Calculated properties

Crystal; System; Method; Remark; Quadrupole coupling C_Q of ¹⁷O [MHz]; Field-gradient asymmetry η
a-InGaZnO₄ (cooling rate 3 K/ps); "O atom (neighbours Ga at 2.00 Å (which has 5 O), Zn at 2.10 Å (4 O), In at 2.14 Å (5 O), In at 2.43 Å (6 O); 1.91 Å from the defect) at an O vacancy (charge +2; the missing O was bonded to 2 In and 2 Ga; nearest metals Ga at 2.0 Å, Ga at 2.3 Å, In at 2.5 Å, In at 2.5 Å and Ga at 3.0 Å)"; LAK on r²SCAN geometries; "such values missed their lab check; a learned potential made the glass"; 2.03; 0.41